First-principles data

* NiCl2(10-14), top Ni atom (originally bonded to 5 Cl) carrying 1 OCH3 (the surface has 1 Cl fewer), 1.44 nm² cell: r2SCAN+rVV10 Bader charge of the Ni atom 1.15 e, total Bader charge of the ligands -0.59 e, outward displacement of the Ni atom -0.10 Å, length of the Ni atom's shortest bond to the surface 2.28 Å, number of the Ni atom's remaining bonds to the surface 4